DFT results

GGA-PBE run on BiSb [R3m, rhombohedral] finished: elastic stiffness constant C44 = 15.22 GPa
r²SCAN run on LaAgCrO4 [P4/nmm, tetragonal] finished: magnetization M = 0.29 μB per atom
RPBE run on HfNi2Si2 [I4/mmm, tetragonal], +2% biaxial strain in the (100) plane finished: density of states N(E) averaged over approximately E_F ± 0.2 eV = 0.554 states/eV per atom
r²SCAN+rVV10 run on Ni2CoPtAl4 [P4/mmm, tetragonal], on the lattice of Ru2CoPtAl4 finished: density of states N(E) averaged over approximately E_F ± 0.2 eV = 0.447 states/eV per atom, degree of spin polarisation around E_F = -12.79 %, highest spin moment of any atom = 0.862 μ_B
GGA-PBEsol run on MoSeTe, nanosheet, +4.8% biaxial strain in its plane (remark: doubtful) finished: ionization energy = 5.43 eV
LDA run on B6Sb [R-3m, rhombohedral] finished: direction-averaged optical dielectric constant = 8.434, orientationally averaged refractive index in the long-wavelength limit = 2.904, signed birefringence (n_ε − n_ω) = 0.089
LDA run on thortveitite-type Mn2P2O7 [C2/m], +0.5% biaxial strain in the (100) plane finished: highest spin moment of any atom = 4.367 μ_B, strain energy = 0.287 meV per atom, mean in-plane normal stress in the tension-positive convention = 1.028 GPa
GGA-PBE run on AgBi2 [R-3m] (remark: doubtful) finished: mean Fermi velocity ⟨v_F⟩ = 10.65 10⁵ m/s
GGA-PBEsol run on ZnSiN2 [P3m1, trigonal], +0.8% uniaxial strain along [1-100] finished: strain energy = 0.515 meV per atom, longitudinal stress in uniaxial tension (+) or compression (−) = 2.080 GPa
SevenNet-l3i5 (machine-learned potential) run on CdZnV2O7 [C2] finished: cell volume per atom = 13.7 Å3/atom
GFN1-xTB (tight binding) run on Si3C [P-4m2, tetragonal], +3.6% biaxial strain in the (001) plane (remark: without LO-TO splitting) finished: top zone-centre optical mode = 511 1/cm
GGA-PBE run on NbZr3Si4 [Pmmm, orthorhombic] finished: D_calc = 5.651 g cm⁻³, mean NN distance = 2.693 Å, lattice parameter a = 3.839 Å, unit-cell parameter b = 4.806 Å, unit-cell parameter c = 7.628 Å, ⟨d_NN⟩ (Zr site, 12-fold coordination) = 2.955 Å
LDA run on CPb3 [P-4m2] finished: density of states N(E) averaged over approximately E_F ± 0.2 eV = 0.556 states/eV per atom
LDA run on beta-Ge3N4 [P63/m, hexagonal], started as P63/m finished: formation enthalpy = -0.42 eV atom⁻¹ [experiment: Ge3N4 (phase not stated): formation enthalpy -65.3 kJ/mol (298 K)]
CHGNet 0.3.0 (machine-learned potential) run on t-ZrO2, -3.6% biaxial strain in the (001) plane, other dimensions held finished: strain energy = 48.81 meV per atom, mean in-plane normal stress in the tension-positive convention = -20.97 GPa
HSE run on LuScO2I2 [P4mm, tetragonal] finished: computed E_g (direct) = 4.009 eV